ωB97M-V//ωB97X-D3(BJ) predicts that gaseous WCp(CO)2 (name: dicarbonyl(cyclopentadienyl)tungsten) (remark: a ground state's spin is unsure) has an electronic energy of the doublet relative to the quartet of 0.08 eV.
transition-state theory on rev-vdW-DF2//r²SCAN+rVV10 predicts that 1,2,4-triazole adsorbed on bare Ru(0001) surface (simulation cell cross-section 1.01 nm²) (remark: this method missed its lab check on desorption) has a Arrhenius activation energy of molecular desorption (250 °C) of 1.27 eV, a log10 of the rate constant of molecular desorption in s⁻¹ (150 °C) of 3.0, a log10 of the rate constant of molecular desorption in s⁻¹ (250 °C) of 6.0, a log10 of the rate constant of molecular desorption in s⁻¹ (350 °C) of 7.9 and a log10 of the rate constant of molecular desorption in s⁻¹ (450 °C) of 9.3.
ωB97M-V//ωB97X-D3(BJ) predicts that the gas-phase dissociative ionization e⁻ + PFCl → PCl⁺ + F + 2 e⁻ (remark: not checked against measurements) has a thermochemical threshold energy at 0 K of 13.96 eV.
r²SCAN+rVV10 on rescaled PBEsol geometries predicts that the (1 1 -1)-oriented surface of tungsten disilicide (WSi2) (C11b structure, unreconstructed, vicinal to (110), second lowest-energy edge termination in PBEsol at midway chemical potentials, whose least coordinated atom is Si with 5 neighbours, stoichiometric) (remark: not checked against measurements) has a work function of 4.60 eV.
HSE06 on r²SCAN geometries gives a Ga atom (bonded to 4 O; 2.83 Å from the defect) at interstitial H (charge -1; as H on metal; nearest metals Zn at 1.8 Å, In at 2.0 Å, Ga at 2.8 Å, Ga at 3.1 Å and In at 3.2 Å) in amorphous InGaZnO4 (remark: such values missed their lab check; a learned potential made the glass; usually not the lowest form at this charge; the sign means little, as η is near 1) a quadrupole coupling C_Q of ⁷¹Ga of -14.6 MHz.
PBEsol ΔSCF on r²SCAN+rVV10 geometries gives a surface Ir atom (bonded to H and 9 Ir, and to C of the adsorbate; 0.1 Å above the adsorbate-free surface's top heavy atom) beside intact adsorbed (1,3-cyclohexadiene)(methylcyclopentadienyl)iridium on pristine Ir(111) (surface coverage 0.98 nm⁻²) (remark: its lab check passed, but had no case like this; partly dissociated, with a bond stretched by over 18%) a core-level Ir 4f7/2 binding energy (from the Fermi level, calibrated to one measured line) of 60.58 eV and a core-level Ir 4f7/2 binding-energy shift (relative to the substrate's own line) of -0.23 eV.
transition-state theory on r²SCAN+rVV10 predicts that the reaction SiHCl3 → SiHCl2* + Cl* on bare Si0.5Ge0.5(100), with buckled dimers (p(2×2)) (1.22 nm² cell, gas at 10 Pa) (remark: this method missed its lab check on sticking probabilities; a lower path may exist; one random arrangement of the alloy) has a log10 of the net rate per site in s⁻¹, ignoring competing reactions (150 °C) of 0.9, a log10 of the net rate per site in s⁻¹, ignoring competing reactions (250 °C) of 0.7, a log10 of the net rate per site in s⁻¹, ignoring competing reactions (350 °C) of 0.6 and a log10 of the net rate per site in s⁻¹, ignoring competing reactions (450 °C) of 0.5.
PW6B95-D3(BJ)//ωB97X-D3(BJ) gives the exchange reaction RhCl3(g) + Zn(C2H5)2(g) → Rh(C2H5)Cl2(g) + Zn(C2H5)Cl(g) (remark: not checked against measurements; a ground state's spin is unsure) a reaction enthalpy at 298 K of -190.0 kJ/mol.
HSE06 hybrid DFT predicts that migration of the As interstitial in rutile germanium dioxide (P4_2/mnm, tetragonal) (path: the lowest for long-range travel along one line, charge +3) (remark: a rival form or path lies close; not checked against measurements) has a migration volume (positive if pressure raises the barrier) of 3.1 Å³, a slope of the migration barrier with tensile biaxial strain in the (001) plane of -296 meV/%, a slope of the migration barrier with tensile strain under uniaxial stress along [100] (minimum over orientations) of -155 meV/% and a slope of the migration barrier with tensile strain under uniaxial stress along [100] (maximum over orientations) of -7 meV/%.
r2SCAN meta-GGA predicts that layered hexagonal (held flat) AlN with B on 4.17% of the cation sites (clamped to the wurtzite phase's (0001) plane at -1% biaxial strain, one quasi-random Al46B2N48 cell) (remark: not checked against measurements) has a lattice constant a of 3.055 Å and a lattice constant c of 4.584 Å.
transition-state theory on HSE06-D3(BJ)//r²SCAN+rVV10 predicts that the reaction O-Hf(C5H5)(NMe2)2* → O-Hf(C5H5)(NMeCH2)* + HNMe2 (hydrogen transfer between ligands; following O-H* + HfCp(NMe2)3 → O-Hf(C5H5)(NMe2)2* + HNMe2; the grafted Hf is bonded to one O of the surface) on low-cristobalite SiO2(101) with 4.9 single silanol groups per square nanometre (periodic surface cell, 1.63 nm²) (remark: not checked against measurements) has a log10 of the rate constant of crossing the barrier in s⁻¹ (100 °C) of -6.2, a log10 of the rate constant of crossing the barrier in s⁻¹ (200 °C) of -2.1, a log10 of the rate constant of crossing the barrier in s⁻¹ (300 °C) of 0.5 and a log10 of the rate constant of crossing the barrier in s⁻¹ (400 °C) of 2.3.
r²SCAN with HSE06 band edges + a hydrogenic model with r²SCAN's band mass predicts that Sn replacing In (Sn_In) in indium nitride (InN) (μ_Sn − μ_Sn(elemental) = 0 eV, μ_In − μ_In(elemental) = 0 eV) (remark: an unsure finite-size correction; not checked against measurements) has a formation energy with Fermi level at valence band top (charge 0) of -0.76 eV.
HSE06 hybrid DFT predicts that interstitial H in amorphous In-Ga-Zn oxide (In:Ga:Zn = 10:1:1) (mean over samples) (remark: a learned potential made the glass; not checked against measurements; the RPA puts such levels lower in energy) has a transition level below conduction band (+1/-1, between each charge's most stable site, counting only the hydride at -1) of -1.27 eV.
ωB97M-V//ωB97X-D3(BJ) gives gaseous Mg(OH)2 (name: dihydroxomagnesium) a O 2p share of the orbital emptied by vertical ionization of 99 % and a root-mean-square radius of the orbital emptied by vertical ionization of 2.0 Å.
ωB97M(2)//PBE0-D3(BJ) predicts that the gas-phase reaction ZrBr4 + NH3 → ZrBr3(NH2) + HBr (remark: not checked against measurements) has a reaction enthalpy at 298 K of 81.1 kJ/mol.
r²SCAN molecular dynamics predicts that the recoil ejection of Cl from the surface of Si(100)-(2×1), with one H on each dimer atom, then modified (H replaced by Cl: 1.7 per nm²) (kick along the outward normal to the Cl atom, which has 1 Cl-Si bond to the surface and is outermost, 1.18 nm² cell at 0 K, one trajectory after a recoil of 5.013 eV) has a greatest force pulling the Cl back of 2.59 eV/Å, a rise of the Cl at the greatest force of 0.60 Å, an angle of its flight from the normal (as the Cl comes clear) of 18 degrees, a kinetic energy of its lateral motion (as the Cl comes clear) of 0.06 eV, a kinetic energy of the slab (as the Cl comes clear) of 0.32 eV and a largest displacement in the slab (as the Cl comes clear) of 0.27 Å.
TASK on r²SCAN geometries predicts that hexagonal SiC (4H, P6₃mc) containing 3.8×10²⁰ N atoms/cm³ in place of 0.781% of the C atoms (neutral dopants periodically arranged on hexagonal sites (4 Si neighbors, symmetry 3m), undoped lattice constants from r2SCAN, SOC omitted) (remark: the same calculation in HSE06 missed its lab check; another form is close in energy, and other methods may prefer it) has an optical effective mass along c (undoped host with as many electrons in rigid bands) of 0.404 m_e and an optical effective mass perpendicular to c (undoped host with as many electrons in rigid bands) of 0.384 m_e.
ωB97M-V//ωB97X-D3(BJ) gives the gas-phase dissociation Ru(EtCp)Me(CO)2⁺ → RuMe(CO)2⁺ + EtCp (remark: not checked against measurements) a dissociation energy at 0 K of 3.79 eV.
transition-state theory on optB88-vdW//r²SCAN+rVV10 gives MoCl5 adsorbed on a full inhibitor layer of benzenethiol (bound by PhSH + OH* → C6H5S* + H2O; 2.7 per nm²) on a-Al2O3 with a surface OH coverage of 7.2 per nm² (simulation cell cross-section 1.11 nm²) (remark: not checked against measurements; one patch of a glass that a learned potential made; the slab has a lower form; with estimated vibrations) a Arrhenius activation energy of molecular desorption (400 °C) of 1.69 eV, a log10 of the rate constant of molecular desorption in s⁻¹ (250 °C) of 3.1, a log10 of the rate constant of molecular desorption in s⁻¹ (400 °C) of 6.8 and a log10 of the rate constant of molecular desorption in s⁻¹ (550 °C) of 9.1.
GGA-PBEsol gives rutile TiO2 with 2 Ti replaced by Al and 1 oxygen vacancy in a supercell of 8 formula units (most stable configuration found, (001)-oriented film, -1% in-plane biaxial strain, Cm symmetry, axes of the ideal rutile cell, a ≤ b, monodomain, fixed strain, 0 K) (remark: the same calculation in r2SCAN+rVV10 missed its lab check; undoped rutile TiO2 comes out much too soft) a lowest principal static permittivity of 28.7, a middle principal static permittivity of 31.2 and a highest principal static permittivity of 75.0.
PBE0-D3(BJ)//ωB97X-D3(BJ) gives the gas-phase dissociative ionization e⁻ + HfF2(NMe2)2 → HfF(NMe2)2⁺ + F + 2 e⁻ (remark: not checked against measurements) a thermochemical threshold energy at 0 K of 12.76 eV.
GGA-PBEsol predicts that migration of the N interstitial in platinum (Pt) (path: the lowest for long-range travel) (remark: this method missed its lab check) has a lowest principal value of the saddle's elastic dipole less the ground state's orientation average (positive if it expands the crystal) of -4.8 eV, a middle principal value of the saddle's elastic dipole less the ground state's orientation average (positive if it expands the crystal) of 4.5 eV and a highest principal value of the saddle's elastic dipole less the ground state's orientation average (positive if it expands the crystal) of 8.3 eV.
harmonic transition-state theory on r²SCAN+rVV10//rev-vdW-DF2 gives Ni/Si-terminated NiSi(111): SiClOC(CH3)(CHC(CH3)(O))* -> SiOC(CH3)(CHC(CH3)(O))* + Cl* (remark: the same calculation in rev-vdW-DF2 missed its lab check on barriers; the surface itself rearranges) a log10 of the backward rate constant in s⁻¹ (300 °C, per site at unit coverages) of 2.5.
rev-vdW-DF2 gives the reaction Cu(hfac)(vtms)* → Cu(vtms)* + hfac* on Al-terminated θ-CuAl2(001) precovered with 15.9 Al per nm² (1.83 nm² cell, hfac: hexafluoroacetylacetonate, vtms: vinyltrimethylsilane, SiC5H12) (remark: this method missed its lab check on clean surfaces' barriers; the saddle has no imaginary mode on a rigid slab; the surface itself rearranges) an energy of the transition state relative to the gas-phase reactant of -2.87 eV and an energy of the transition state less that on the clean surface, both relative to the gas of 0.36 eV.
TASK gives an O vacancy near the interface of orthorhombic Hf0.5Zr0.5O2(100) on amorphous SiO2 (4.5 Å into the orthorhombic Hf0.5Zr0.5O2 from interface 2, at a site bonded to 1 Hf + 2 Zr) (remark: one site in one model; a metastable level in HSE06; the same calculation in HSE06 missed its lab check) a transition level above valence band of orthorhombic Hf0.5Zr0.5O2 (0/-1) of 4.70 eV and a transition level above valence band of orthorhombic Hf0.5Zr0.5O2 (-1/-2) of 4.72 eV.
rev-vdW-DF2 predicts that the elementary step CH3CH2CH2CH* → CH3CH2CH2C* + H* on the Si-terminated (210) surface of HfSi (cell with b < c < a) (remark: this method missed its lab check) has an activation barrier from the adsorbed reactant of 1.11 eV.
r2SCAN meta-GGA gives N interstitial at the asymmetric Σ75 (3 -4 0)/(2 -11 10) grain boundary in fcc Cu (misorientation 52.2°) (stability rank 12 (of 90 sites, from the most stable down) by ML interatomic potential, 1.04 solute atoms per nm² of area) (remark: not checked against measurements) a segregation energy from its most stable site in bulk Cu (negative if bound) of -0.65 eV.
CCSD(T)//ωB97X-D3(BJ) predicts that gaseous GaEt (name: ethylgallium) has a vertical ionization energy of 7.69 eV.
HISS gives an N dangling bond (backed by two Si and one Ga) near the interface of Si3N4 on the polar faces of Al0.25Ga0.75N (1.1 Å into the amorphous Si3N4 from interface 1, the metal face, (0001), of Al0.25Ga0.75N against Si3N4, total charge 0, reaction: N• + H2 → N-H + H) (remark: one path at one site in one model; the released atom ends up bonded, not free; not checked against measurements) an energy of the initial state relative to the neutral dangling bond alone and H2 in the gas of 1.83 eV, an energy of the transition state relative to the neutral dangling bond alone and H2 in the gas of 2.00 eV, an energy of the final state relative to the neutral dangling bond alone and H2 in the gas of -0.03 eV and a reaction energy from separated reactants to separated products of 0.20 eV.
RPBE at r²SCAN's lattice gives N on P's site next to a vacancy of P in zinc-blende InP (F-43m) (charge +3, Cs symmetry, local vibrational mode: the highest of 3, mainly a stretch of In-N) a harmonic wavenumber (64-site cell, one k-point) of 493 cm-1.
B2GP-PLYP-D3(BJ)//ωB97X-D3(BJ) gives gaseous Ir(OMe)2⁻ (triplet, anion of: dimethoxoiridium) (remark: the singlet is spin-contaminated, so the true gap is probably about twice this) an electronic energy of the singlet relative to the triplet of 0.23 eV.
rev-vdW-DF2 predicts that the transition state of hydrogen in-diffusion at the silicon-terminated Mo3Si(110) surface (hydrogen coverage 1.5 nm⁻², connecting the most favorable sites at most 2.15 Å and 2.15–4.3 Å beneath the surface) has a height of H above the clean surface's top atoms of -3.75 Å, a distance from H to the nearest Si of 1.73 Å, a distance from H to the nearest Mo of 1.77 Å and a Bader charge of H of -0.55 e.